1. beta-Ga2O3, chromium substitutional on gallium (CrGa), octahedral Ga site, charge state +1, 2 unpaired electrons, no free-carrier scattering, 1×10²⁰ cm⁻³, axes b < c < a: PBEsol (partly with r2SCAN force constants) + T-matrix and Boltzmann transport (remark: the same calculation in r2SCAN missed its lab check on dopants that give free carriers; the defect's scattering is probably a little low; leaves out scattering by the defect's spin or reorientation; the change in the bonds probably reaches beyond the atoms calculated; sensitive to a small gap between the defect's levels) κL along a at room temperature 11.6 W/(m K), lattice contribution to the thermal conductivity along [010] at room temperature 18.9 W/(m K), lattice thermal conductivity perpendicular to the ab plane at room temperature 15.3 W/(m K)